Simulation summary

MnAl (manganese aluminum) (Pm3̄m), -0.8% biaxial strain in the (110) plane / r2SCAN+SOC / net moment: 1.6 μB/atom
MgMn₅SSe₅ (Cm), on the lattice of Ca5MgSSe5 / N12 / net moment: 2.0 μB/atom
Mn₄Al₃Si (P4/mmm), +2.25% biaxial strain in the (001) plane / SCAN+rVV10 / net moment: 1.1 μB/atom
Ni₇Cu (Fm3̄m), on the lattice of Ni7Ag / GGA-PBEsol / net moment: 0.5 μB/atom